Q: What does r²SCAN give for BaCuN in P42/mmc?
A: The zz component of the Ba electric-field-gradient tensor in its principal axis system is -24.3 ×10²¹ V/m², the quadrupole asymmetry parameter for barium is 0.00, the magnitude of CQ(Ba) is 138 MHz, the highest pure quadrupole resonance frequency of barium is 69.2 MHz, the zz component of the Cu electric-field-gradient tensor in its principal axis system is -8.42 ×10²¹ V/m² and the quadrupole asymmetry parameter for copper is 0.31.

Task: estimate the r²SCAN result for CoNi₂Pt₉ in P4/mmm.
Answer: zz component of the Co electric-field-gradient tensor in its principal axis system -1.17 ×10²¹ V/m², quadrupole asymmetry parameter for cobalt 0.00, magnitude of CQ(Co) 11.9 MHz and highest pure quadrupole resonance frequency of cobalt 2.55 MHz